{"formula": "Cu9GaAl2", "sg": "P4/mmm", "case": "point defect Si_Al, site fraction 1/8", "xc": "r²SCAN", "substitution energy E_sub [eV]": 0.62}
{"formula": "L12 MnNi3", "sg": "Pm-3m", "case": "Sc substituting for Ni, 1 in 24", "xc": "GGA-PBEsol", "DOS near EF (about ±0.4 eV) [states/eV per atom]": 1.046, "spin polarisation near the Fermi level [%]": 17.36, "largest local spin magnetic moment μ_spin [Bohr magnetons]": 3.100}